Simulation summary

crystal, space group, system, theory, result
GaBP2, P-4m2, -0.8% uniaxial strain along [100], mBJ, calculated smallest direct gap 1.468 eV
tetragonal Fe₂SrS₄, "I4/m, No. 87", constrained to the BaFe₂S₄ lattice, DFT (PBEsol), lowest optical phonon at the zone centre (negative if imaginary) -43.45 cm⁻¹